Computed values

an IrSn gate on a-ZrO2 was studied in r2SCAN (remark: a learned potential made the glass; this method failed a lab check: effective work function on HfO₂), where its effective work function equals 4.330 eV.
Within r2SCAN, a Tc3Al gate on a-Al2O3 (remark: a learned potential made the glass; this method failed a lab check: effective work function on HfO₂) is found to have an effective work function of 4.125 eV.
Within r2SCAN, crystalline W3TaN4 on amorphous HfO2 with 7 O/nm² between them (remark: a learned potential made the glass; this method failed its lab check) is found to have an effective work function of 5.070 eV.
Within r2SCAN, a Ru3Pd gate on a-ZrO2 (remark: a learned potential made the glass; this method failed a lab check: effective work function on HfO₂) is found to have an effective work function of 4.535 eV.
Within r2SCAN, an AuLu gate on a-SiO2 (remark: a learned potential made the glass) is found to have an effective work function of 3.629 eV and a work function of the parted electrode of 3.285 eV.
Within r2SCAN, a largely disordered PdZr gate on a-Al2O3, interfacial oxygen 4.5 nm⁻² (remark: a learned potential made the glass; this method failed its lab check) is found to have an effective work function of 4.040 eV.
a crystalline Mo3TaC4 gate on a-Al2O3, interfacial oxygen 7 nm⁻² was studied in r2SCAN (remark: a learned potential made the glass; this method failed its lab check), where its effective work function equals 4.982 eV.
Within r2SCAN, V3Tc on amorphous ZrO2 (remark: a learned potential made the glass; this method failed a lab check: effective work function on HfO₂) is found to have an effective work function of 4.019 eV.
Within r2SCAN, a CrHf gate on a-SiO2 (remark: a learned potential made the glass) is found to have an effective work function of 3.653 eV, a work function of the parted electrode of 3.477 eV and a unrelaxed work of separation of 2.622 J/m².
Within r2SCAN, a crystalline HfNb gate on a-ZrO2, interfacial oxygen 7 nm⁻² (remark: a learned potential made the glass; this method failed its lab check) is found to have an effective work function of 3.463 eV.
Within r2SCAN, a crystalline HfTaC2 gate on a-HfO2 (remark: a learned potential made the glass; this method failed its lab check) is found to have an effective work function of 3.689 eV.
Within r2SCAN, Zr3Ba on amorphous HfO2 (remark: a learned potential made the glass; this method failed a lab check: effective work function on HfO₂) is found to have an effective work function of 3.334 eV.